Simulation summary

Cs2AgFeCl6 double perovskite(110) surface, film thickness 10.7 Å by r2SCAN (remark: not the ground state) -> ionization energy 6.19 eV